DFT results

- Y2CuAu (Fm-3m), on the lattice of Y2CuGa: WC DOS near E<sub>F</sub> (about ±0.2 eV) 0.567 states/eV per atom, Fermi-surface average of v<sub>F</sub> 4.372 10⁵ m/s
- VTiSn<sub>2</sub>C<sub>4</sub> (#156), with the lattice vectors of HfTiSn<sub>2</sub>C<sub>4</sub>: PBEsol DOS near E<sub>F</sub> (about ±0.2 eV) 0.426 states/eV per atom